Simulation summary

ωB97X-D3(BJ) gives gaseous Rh(CO)3(NO)⁺ (doublet, cation of: tricarbonyl(nitrosyl)rhodium) a largest C-Rh-N angle of 177 degrees.